Q: What does DFT (PBEsol) give for Cr3PtAu4 [P2/m] (+1.2% [100] uniaxial strain)?
A: The density of states N(E) averaged over approximately EF ± 0.4 eV is 0.676 states/eV per atom, the maximum local spin moment is 3.373 μB, the ΔE vs. the undeformed cell is 0.811 meV/atom and the applied uniaxial stress (σ > 0 for tension) is 1.729 GPa.

Q: What does optPBE-vdW give for Zr2NbMoS8 [Imm2]?
A: The density of states N(E) averaged over approximately EF ± 0.4 eV is 0.344 states/eV per atom.

Q: What does r2SCAN meta-GGA give for Ta3Nb4Co6 [R-3m] ((0001)-plane biaxial strain: +1.5%, cell clamped out of plane)?
A: The density of states N(E) averaged over approximately EF ± 0.4 eV is 1.000 states/eV per atom, the ΔE vs. the undeformed cell is 9.555 meV/atom and the average of the two in-plane principal stresses (tension taken as positive) is 7.422 GPa.

Task: estimate the vdW-DF-cx+SOC result for USb2 [P4/nmm].
Answer: density of states N(E) averaged over approximately EF ± 0.4 eV 1.738 states/eV per atom

Q: What does r2SCAN meta-GGA give for NbVZr2Ti4As4 [Amm2]?
A: The density of states N(E) averaged over approximately EF ± 0.4 eV is 0.609 states/eV per atom, the spin polarisation of the electronic states near the Fermi level is 9.21 % and the maximum local spin moment is 2.004 μB.

Q: What does r2SCAN meta-GGA give for Sn5Te7 [P-3m1]?
A: The density of states N(E) averaged over approximately EF ± 0.4 eV is 0.491 states/eV per atom.

Q: What does PBEsol+SOC give for Fe2Ru9Cu [P4/mmm] ((001) biaxial strain, ε = +1.5%)?
A: The density of states N(E) averaged over approximately EF ± 0.4 eV is 1.190 states/eV per atom, the maximum local spin moment is 1.227 μB and the maximum on-site orbital magnetic moment (absolute value) is 0.042 μB.

Task: estimate the DFT-LDA result for HfZrTi2V2Ru2 [P-4m2].
Answer: density of states N(E) averaged over approximately EF ± 0.4 eV 1.130 states/eV per atom and maximum local spin moment 1.613 μB

Task: estimate the mBEEF result for Ti6MoWFe4 [I4/mmm].
Answer: density of states N(E) averaged over approximately EF ± 0.4 eV 0.619 states/eV per atom

Q: What does r2SCAN meta-GGA give for Sc4AsTeSe3 [P1] (Cm order)?
A: The density of states N(E) averaged over approximately EF ± 0.4 eV is 0.352 states/eV per atom.

Task: estimate the rMS-RPBEl result for HfSn2NbS8 [C2/m].
Answer: density of states N(E) averaged over approximately EF ± 0.4 eV 0.276 states/eV per atom

Q: What does r2SCAN meta-GGA give for HfZr2Mg3 [I4/mmm] ((110)-plane biaxial strain: -3%, cell clamped out of plane)?
A: The density of states N(E) averaged over approximately EF ± 0.4 eV is 0.609 states/eV per atom, the ΔE vs. the undeformed cell is 20.81 meV/atom and the average of the two in-plane principal stresses (tension taken as positive) is -5.489 GPa.

Task: estimate the DFT (PBEsol) result for Ba2Au6Tl5Pb [Pm].
Answer: density of states N(E) averaged over approximately EF ± 0.4 eV 0.371 states/eV per atom

Task: estimate the HSE03 result for FeAu2In [Pmmm] (-1.5% [100] uniaxial strain) (remark: doubtful).
Answer: density of states N(E) averaged over approximately EF ± 0.4 eV 0.307 states/eV per atom, maximum local spin moment 3.333 μB, ΔE vs. the undeformed cell 0.608 meV/atom and applied uniaxial stress (σ > 0 for tension) -0.845 GPa

Task: estimate the HSE06 hybrid DFT result for HfRuGe [Pnma] (+1% biaxial strain in the (100) plane, other dimensions held).
Answer: density of states N(E) averaged over approximately EF ± 0.4 eV 0.176 states/eV per atom

Q: What does r2SCAN meta-GGA give for Pd5Ge [C2/m]?
A: The density of states N(E) averaged over approximately EF ± 0.4 eV is 0.668 states/eV per atom.

Q: What does EV93 give for Sr3Ru2S7 [I4/mmm]?
A: The density of states N(E) averaged over approximately EF ± 0.4 eV is 0.878 states/eV per atom.

Task: estimate the DFT (PBEsol) result for Sc3P2Bi [P63/mmc] (-4.5% [0001] uniaxial strain) (remark: doubtful: the average over energy may be far from the value at the Fermi level itself, and can even change the other way).
Answer: density of states N(E) averaged over approximately EF ± 0.4 eV 0.388 states/eV per atom

Q: What does N12-SX give for ZrTiSi4 [P-1] (+1.5% shear, axes [100] and [010])?
A: The density of states N(E) averaged over approximately EF ± 0.4 eV is 0.211 states/eV per atom.

Q: What does DFT (PBEsol) give for GdSn3 [P4/mmm]?
A: The density of states N(E) averaged over approximately EF ± 0.4 eV is 0.865 states/eV per atom and the maximum local spin moment is 6.957 μB.

Q: What does r2SCAN meta-GGA give for MnPb4 [Fmmm] (+1% biaxial strain in the (001) plane) (remark: not the ground state; doubtful: the average over energy may be far from the value at the Fermi level itself, and can even change the other way)?
A: The density of states N(E) averaged over approximately EF ± 0.4 eV is 0.588 states/eV per atom.

Q: What does DFT (PBEsol) give for V2PdAuS4 [P312]?
A: The density of states N(E) averaged over approximately EF ± 0.4 eV is 0.430 states/eV per atom.

Q: What does r2SCAN meta-GGA give for Mg3PbH2 [Cmcm]?
A: The density of states N(E) averaged over approximately EF ± 0.4 eV is 0.073 states/eV per atom, the GH is 25.61 GPa, the E_VRH is 65.50 GPa, the Poisson's ratio (Voigt–Reuss–Hill average) is 0.279, the longitudinal sound speed in the polycrystalline material is 4.139 km s⁻¹ and the shear sound speed (polycrystalline) is 2.292 km s⁻¹.

Q: What does HSE06 hybrid DFT give for W2Mo2NbCrC6 [Cm] ((001) biaxial strain, ε = -3.6%)?
A: The density of states N(E) averaged over approximately EF ± 0.4 eV is 0.222 states/eV per atom, the ΔE vs. the undeformed cell is 69.94 meV/atom and the average of the two in-plane principal stresses (tension taken as positive) is -32.91 GPa.

Task: estimate the r2SCAN meta-GGA result for Rh6FeCuGa8 [I4/mmm].
Answer: density of states N(E) averaged over approximately EF ± 0.4 eV 0.327 states/eV per atom, spin polarisation of the electronic states near the Fermi level -0.60 % and maximum local spin moment 1.964 μB

Q: What does DFT (PBEsol) give for Y2Fe2O5 [P42/m]?
A: The density of states N(E) averaged over approximately EF ± 0.4 eV is 0.381 states/eV per atom, the spin polarisation of the electronic states near the Fermi level is -95.97 %, the GH is 68.37 GPa, the E_VRH is 180.9 GPa, the C11 is 272.0 GPa and the C12 is 120.2 GPa.

Task: estimate the r2SCAN meta-GGA result for MnIn12 [Im-3].
Answer: density of states N(E) averaged over approximately EF ± 0.4 eV 0.466 states/eV per atom, spin polarisation of the electronic states near the Fermi level -15.86 % and maximum local spin moment 4.075 μB

Task: estimate the DFT (PBEsol) result for CrMnSb2O8 [Cmmm].
Answer: density of states N(E) averaged over approximately EF ± 0.4 eV 0.248 states/eV per atom, spin polarisation of the electronic states near the Fermi level 58.51 % and maximum local spin moment 3.044 μB

Task: estimate the DFT-LDA result for Al3Se3S [R-3m].
Answer: density of states N(E) averaged over approximately EF ± 0.4 eV 0.260 states/eV per atom

Q: What does DFT (PBEsol) give for CrBiTe2 [R-3m]?
A: The density of states N(E) averaged over approximately EF ± 0.4 eV is 0.439 states/eV per atom, the GH is 9.92 GPa, the E_VRH is 27.85 GPa, the C11 is 55.00 GPa, the C12 is 33.53 GPa and the C13 is 34.70 GPa.

Task: estimate the revTPSS result for Sc5SiSe4S [C2/m] (-3% biaxial strain in the (001) plane).
Answer: density of states N(E) averaged over approximately EF ± 0.4 eV 0.224 states/eV per atom

Task: estimate the v2-sregTM result for BaPdRhGe2 [F222] (I-4m2 order).
Answer: density of states N(E) averaged over approximately EF ± 0.4 eV 0.593 states/eV per atom